{"compound": "ZrTiCo2Cu2In2", "space_group": "P-4m2", "system": "+0.8% (110) biaxial strain", "method": "HSE", "cell volume per atom [Å3/atom]": 15.0}
{"compound": "RuNiCuGa", "space_group": "F-43m", "method": "r²SCAN", "room-temperature resistivity [μΩ-cm]": 14.2}
{"compound": "TlMgAlCl6", "space_group": "P312", "method": "HSE", "cell volume per atom [Å3/atom]": 27.9}
{"compound": "Fr2AgGaF6", "space_group": "Fm-3m", "system": "+0.75% biaxial strain in the (111) plane", "method": "r²SCAN", "calculated lowest direct band-gap energy E_dir [eV]": 3.356}
{"compound": "HfZr2TiO8", "space_group": "P-42m", "system": "+1% (100) biaxial strain", "method": "PET-OMat-S (machine-learned potential)", "energy difference ΔE with respect to the unstrained lattice [meV/atom]": 2.703, "⟨σ∥⟩ (tension positive) [GPa]": 3.847}
{"compound": "TlScF6", "space_group": "R-3", "system": "pressurized to 5 GPa", "method": "HSE", "calculated lowest direct band-gap energy E_dir [eV]": 6.379}
{"compound": "RbAuC2", "space_group": "P4/mmm", "system": "-4.5% axial strain along [001] at fixed cross-section", "method": "TPSS", "calculated lowest direct band-gap energy E_dir [eV]": 1.853}
{"compound": "CaYLiS3", "space_group": "C2/m", "method": "DSH", "calculated lowest direct band-gap energy E_dir [eV]": 3.322}
{"compound": "Mg2AgAlTe4", "space_group": "I-42m", "method": "r2SCANh", "calculated E_gap [eV]": 2.80}
{"compound": "HgGa4P4S", "space_group": "R3m", "method": "GGA-PBEsol", "remark": "doubtful", "⟨ε∞⟩": 10.57, "mean κ_lat (T = 300 K) [W m-1 K-1]": 9.038, "lattice thermal conductivity κ⊥ (normal to c) at room temperature [W m-1 K-1]": 12.31, "c-axis κ_lat at room temperature [W m-1 K-1]": 2.494, "mean κ_lat of the monoisotopic crystal at room temperature [W m-1 K-1]": 9.480, "polarization-averaged long-wavelength refractive index": 3.251}
{"compound": "KAuC2", "space_group": "P4_2/mmc", "system": "under biaxial strain of +2.4% in the (001) plane, other dimensions fixed", "method": "r²SCAN", "energy difference ΔE with respect to the unstrained lattice [meV/atom]": 18.91, "⟨σ∥⟩ (tension positive) [GPa]": 4.778}
{"compound": "Mg2CdO3", "space_group": "P-3m1", "method": "HSE12", "calculated E_gap [eV]": 4.06}
{"compound": "Zn7S3Te4", "space_group": "Imm2", "system": "[001], [100] shear strain component = +4.5%", "method": "r²SCAN", "remark": "without LO-TO splitting", "highest Γ-point phonon frequency [1/cm]": 323}
{"compound": "SnPAsO6", "space_group": "P312", "method": "HSE", "remark": "without LO-TO splitting", "highest Γ-point phonon frequency [1/cm]": 815}
{"compound": "In5N2As2Sb", "space_group": "R3m", "method": "PET-OMAD-S (machine-learned potential)", "C44 [GPa]": 18.53, "polycrystalline Poisson's ratio ν (Hill average)": 0.350, "HV (empirical estimate) [GPa]": 3.217, "longitudinal sound velocity vl (polycrystalline) [km s⁻¹]": 3.886, "transverse elastic wave velocity in the polycrystal [km s⁻¹]": 1.867, "elastic Debye temperature θD [K]": 217.4}
{"compound": "Ba3Bi2O8", "space_group": "R-3m", "method": "GGA-PBEsol", "electron effective mass [mₑ]": 0.30}